PBE0-D3(BJ)/SMD//B3LYP-D4 with no outer waters predicts that the aqueous equilibrium [Pd(SO4)(H2O)3] + SO4²⁻ ⇌ [Pd(SO4)2(H2O)2]²⁻ + H2O (ligand, in any protonation state: sulfate) (remark: the same calculation in ωB97M-V/SMD missed its lab check; the method's mean absolute error on like measurements is 10.0 log units) has a log₁₀ K_bind (25 °C) of 10.4. r2SCAN meta-GGA gives an O atom (bonded to 2 In and 2 Ga at 1.88 to 2.42 Å) in amorphous In-Ga mixed oxide with a molar In-to-Ga ratio of 1:5 (defect-free, quenched sample 6) (remark: such values missed their lab check; a learned potential made the glass) a C_Q (e²qQ/h) of ¹⁷O of 3.54 MHz and an electric-field-gradient (EFG) asymmetry η of 0.75. DFT (PBEsol) predicts that the band of the Si-O stretch of OH bonded to Si (mixed with the motion of the slab's own bonds; the highest in wavenumber of 3 such; one mode per cell) at the reacting site after the step O-H* + HfCl4 → O-HfCl3* + HCl on α-quartz SiO2(10-10) with 7.6 vicinal silanols per nm² (1.3 nm² cell) (remark: not checked against measurements; the product may have lower forms) has an out-of-plane IR intensity per cell of 63 km/mol. harmonic transition-state theory on rev-vdW-DF2 predicts that the reaction SiH4* → SiH3* + H* on Si-terminated TaSi2(10-12) precovered with 11.8 Si per nm² (1.53 nm² cell) (remark: this method missed its lab check on clean surfaces' barriers) has a log10 of the rate constant of the forward reaction in s⁻¹ at 200 °C of 6.7, a log10 of the rate constant of the forward reaction in s⁻¹ at 300 °C of 7.5, a log10 of the rate constant of the forward reaction in s⁻¹ at 400 °C of 8.1, a log10 of the reverse rate constant in s⁻¹ at 300 °C, per site at unit coverages of -1.3 and a log10 γ at 300 °C, γ = reaction probability per gas-surface collision of -4.0. RPBE ΔSCF on r²SCAN+rVV10 geometries predicts that a surface Ti atom (bonded to 5 N, and to Cl of the adsorbate; 0.1 Å above the adsorbate-free surface's top heavy atom) beside the adsorbed product of the step ZrCl4 → ZrCl3* + Cl* on clean TiN(100) (coverage 0.86 per nm²) (remark: its lab check passed, but had no case like this; the product may have lower forms) has a Ti 2p3/2 chemical shift referenced to the substrate's own Ti 2p3/2 line of 0.47 eV. r²SCAN-D4//rev-vdW-DF2 predicts that solid Sr(C12H26O6)(hfac)2 (C12H26O6 has SMILES COCCOCCOCCOCCOCCOC) (molecular crystal, space group C2/c, 4 formula units per primitive cell, hypothetical packing copied from the Ba analogue) (remark: the same calculation in rev-vdW-DF2 missed its lab check on differences between like compounds) has a sublimation energy excluding zero-point and thermal contributions of 137.5 kJ/mol, a sublimation enthalpy at 298 K from the static energy with a −2RT correction of 132.5 kJ/mol and a ΔE_disp (D4 part of the static sublimation energy) of 91.3 kJ/mol. TASK predicts that an O vacancy near the interface of amorphous Y2O3 on amorphous SiO2 (5.3 Å into the amorphous Y2O3 from interface 1, at a site bonded to 3 Y) (remark: one site in one model; shallow levels aren't counted; a lower structure may be missing) has an equilibrium trap charge state with E_F at E_v of a-Y2O3 of 2 e and an equilibrium charge state at E_F = E_C in a-Y2O3 of 0.00 e. PBE0-D3(BJ)/SMD//B3LYP-D4 predicts that the aqueous cleavage of the Ge-Si bond of Ge(OH)-Si at a corner of a ten-atom cage cut from silicon and capped with H, as on a (111) face, with Si elsewhere (a cluster model of SiGe) by OH⁻ (3 further explicit waters, etchant at 1 mol/L, an alternative to the lowest path found, associative path) (remark: this method missed its lab check; ωB97M-V's barriers for Ge and SiGe are far above those from measured etch rates) has a free energy of activation ΔG_act (25 °C, max. rise from reactants or any prior minimum) of 100.8 kJ/mol. r2SCAN meta-GGA predicts that an O atom (bonded to 2 Ga and 2 Zn; 3.35 Å from the defect) at interstitial H (charge +1; as a hydroxyl; nearest metals Ga at 2.3 Å, Ga at 2.5 Å, Ga at 2.5 Å, Ga at 2.7 Å and Zn at 2.8 Å) in amorphous Ga-Zn mixed oxide with a molar Ga-to-Zn ratio of 2:1 (remark: such values missed their lab check; a learned potential made the glass; includes a lasting rearrangement of the glass) has a C_Q (e²qQ/h) of ¹⁷O of -3.07 MHz and an electric-field-gradient (EFG) asymmetry η of 0.20. r²SCAN+rVV10 predicts that the reaction Ti-O + HBr → Ti-Br + H-O of one molecule with one Ti-O bond in amorphous TiO2 (at one 2.08 Å bond picked for a low transition state and for a low product, with the attacked Ti bonded to 5 O, and the leaving O to 2 Ti at an angle of 143° to the bond) (remark: this method missed its lab check on reaction energies; a learned potential made the glass; other bonds change too; the search is unsure in glasses with a metal; the molecule falls apart with no barrier; the attacked bond doesn't fully break) has a net reaction energy E_rxn (reference: molecule in vacuum and empty glass matrix, negative values favorable) of -0.52 eV. r²SCAN+rVV10 predicts that HfCp(NMe2)3 adsorbed on fluorinated bixbyite In2O3(111), with 3.4 bridging F per nm² (coverage 0.56 per nm², intact) (remark: not checked against measurements; a bond of the surface opens) has an adsorption energy, negative when adsorption is favourable of -2.64 eV. r²SCAN+rVV10 predicts that polar orthorhombic HfO2 (space group Pca2_1) with compensating V_O on 3.12% of O sites and La on 12.5% of cation sites, the dopants filling adjacent cation planes normal to the b axis in turn (stress-free, Hf28La4O62 cell) has a mean static dielectric constant at fixed strain of 23.1, a low-frequency dielectric constant along [100], the long axis, at constant strain of 20.8, an ε_22^S (static) of 22.9 and a low-frequency dielectric constant along [001], the polar axis, at constant strain of 25.5. PBEsol + Landauer transport gives Cu_Al at the Σ5(210)[001] STGB in RuAl (CsCl structure) (2.51 solute atoms per nm²) (remark: the same calculation in r2SCAN missed its lab check on pure metals' clean boundaries; may not be converged) a change in specific resistance relative to the clean grain boundary of -0.1 fΩ m², an ASR (area-specific resistance) of 1.60 fΩ m², a mean probability of electron backscattering at the interface of 68.2 % and a Landauer conductance per unit area of 0.4264 ×10¹⁵ S/m². HSE06 hybrid DFT predicts that extra O atom at an interstitial site near the amorphous Al2O3/amorphous InGaZnO4 interface (1.5 Å into the amorphous InGaZnO4 from interface 2, bonded to 1 Al + 1 O at charge 0, bonded to 1 Al + 2 In at charge -2) (remark: one site in one model) has a net spin magnetic moment in charge state 0 of 0.00 μ_B, an O–O bond length, the shortest bond of the O atom, in charge state 0 of 1.476 angstrom and a Q(O) from IAO analysis, charge state 0 of -0.50 e. rev-vdW-DF2 gives dissociation of adsorbed Si2Cl6 into 2 SiCl3* on Ni/Si-terminated NiSi(111) precovered with 1.7 CH2CHCH2 nm⁻² (1.16 nm² cell) (remark: the layer rearranges into a higher form than its reference, and a lower one may exist; DFT didn't follow the whole path) a Si–Si distance at the transition state (breaking bond) of 2.90 angstrom, a magnitude of the imaginary frequency at the transition state in the rigid-slab approximation of 115 1/cm, a q_ads(TS), net Bader charge of -0.85 e and a zero-point energy correction to the forward activation energy of -0.05 eV. LAK on r²SCAN geometries gives an O atom (neighbours Ga at 1.90 Å (which has 3 O), In at 2.10 Å (6 O), In at 2.17 Å (6 O); 2.13 Å from the defect) at an O vacancy (charge 0; the missing O was bonded to 1 In and 2 Ga; nearest metals Ga at 1.5 Å, Ga at 1.7 Å, In at 2.3 Å, In at 3.5 Å and In at 3.6 Å) in amorphous In-Ga mixed oxide with a molar In-to-Ga ratio of 1:1 (remark: such values missed their lab check; a learned potential made the glass) a C_Q (e²qQ/h) of ¹⁷O of 4.08 MHz and an electric-field-gradient (EFG) asymmetry η of 0.69.